Computed values

splitting of CH2NH* into CH2* and NH* on the Mo3Si(110) surface with silicon as the outermost layer
functional: rev-vdW-DF2
C–N distance in the transition state, breaking bond: 2.30 angstrom
transition-state imaginary-mode wavenumber with immobile slab atoms, sign dropped: 407 cm⁻¹
net adsorbate charge at the transition state from Bader analysis: -1.39 e
ZPE correction to the forward barrier: -0.14 eV

reaction AsO(OH)(g) → AsO(g) + OH(g)
functional: ωB97M-V//ωB97X-D3(BJ)
remark: not checked against measurements
dissociation energy at 0 K: 3.94 eV

β-silicon nitride, C_N–C_Si complex, charge 0, Cs symmetry
functional: r2SCAN
mean C–N bond length (3 bonds, defect C atom nearest to N): 1.549 angstrom
d(C–C) at the defect: 1.550 angstrom
total magnetic moment (spin contribution): 1 Bohr magnetons

Al3Ru2 [I4/mmm], Cl bound to the Ru vacancy
functional: RPBE on rescaled r2SCAN geometries
remark: not checked against measurements
log10 of the vacancy concentration per host atom required to trap 50% of the Cl at 100 °C: -38.0
log10 of the vacancy concentration per host atom required to trap 50% of the Cl at 400 °C: -21.3
log10 of the vacancy concentration per host atom required to trap 50% of the Cl at 800 °C: -13.6

Ta((CH3)3CN)(N(CH3)2)(NH2) adsorbed on N-terminated ε-TaN(10-11)
functional: r2SCAN+rVV10//rev-vdW-DF2
remark: the same calculation in rev-vdW-DF2 missed its lab check
formation energy referenced to solid Ta and gas-phase CH4, NH3 and H2: 0.06 eV

SrTiO3–SrZrO3 perovskite superlattice with (111) orientation, 1 and 1 cation planes in turn, stress-free, space group P21/c, pseudocubic axes a ≤ b ≤ c, single domain at 0 K and fixed strain
functional: PBEsol
remark: the same calculation in r2SCAN+rVV10 missed its lab check; omits the quantum motion that keeps real SrTiO3 non-polar
smallest eigenvalue of the static dielectric tensor: 67.9
intermediate principal static dielectric constant: 77.7
largest principal static dielectric constant: 87.8

gaseous PtOCl, name: chlorooxoplatinum
functional: ωB97X-D3(BJ)
remark: a ground state's spin is unsure
vibrational wavenumber in the harmonic approximation (mode 1 out of 3, lowest first): 101 cm⁻¹
vibrational wavenumber in the harmonic approximation (mode 2 out of 3, lowest first): 412 cm⁻¹
vibrational wavenumber in the harmonic approximation (mode 3 out of 3, lowest first): 900 cm⁻¹

aqueous cleavage of the Si-C bond of Si(OH)3-CH2OH (a cluster model of a low-k film, as made or after a plasma) by HF, 3 further explicit waters, etchant at 1 mol/L, an alternative to the lowest path found, associative path
functional: PBE0-D3(BJ)/SMD//B3LYP-D4
remark: this method missed its lab check
largest free energy barrier at 25 °C measured from the reactants or any preceding minimum: 153.9 kJ mol⁻¹

AbA-BcB-AbA-BcB-stacked 4-layer MoSe2, sites lettered from the bottom, anions in capitals, in an applied vertical field D/ε0, positive upward, atoms held fixed, steps are vacuum above minus below, without the applied field's own drop
functional: r2SCAN+rVV10
remark: not checked against measurements
step in electrostatic potential at an applied E-field of 2 V nm⁻¹: 4421.5 mV

BAs (boron arsenide) [F-43m], cadmium on a boron site at a coherent twin boundary (CTB) on (111), a rotation twin, charge -1, relative to its site in the bulk on the polar fault's lower-energy side
functional: PBEsol on rescaled r2SCAN geometries (VASP)
remark: not checked against measurements; uncertain by about 0.005 eV from the potential step across the fault
site energy at 1.1 Å from the fault center toward the anion face (hexagonal stacking): -0.151 eV
E_seg (cubic stacking, 1.7 Å from the fault midplane toward the cation face): -0.134 eV

NiAl3 [Pnma], C_i
functional: r2SCAN + defect scattering theory
remark: not checked against measurements
direction-averaged residual resistivity per atomic percent in the dilute limit: 36.0 μΩ cm per at.%
dilute-limit defect resistivity per at.% for current along a: 41.6 μΩ cm per at.%
b-axis residual resistivity per atomic percent in the dilute limit: 28.5 μΩ cm per at.%
c-axis residual resistivity per atomic percent in the dilute limit: 37.9 μΩ cm per at.%

a-SiO2 (4.1 OH/nm²), reaction Ru(tmm)(CO)3 → Ru(tmm)(CO)2* + CO (Ru(tmm)(CO)3 = tricarbonyl(trimethylenemethane)ruthenium) at a full inhibitor layer of methanesulfonic acid (bound by MeSO3H + OH* → CH3SO3* + H2O; 3.4 per nm²), 1.45 nm² cell
functional: HSE06-D3(BJ)//r2SCAN+rVV10
remark: not checked against measurements; from a constrained structure, not a true saddle; one patch of a glass that a learned potential made; the constraint may raise the top; the slab has a lower form
transition-state energy relative to the separated reactants: 2.67 eV
Ea from the adsorbed state: 3.35 eV
ΔETS = ETS(with inhibitor) − ETS(without inhibitor), best site on each surface: 1.73 eV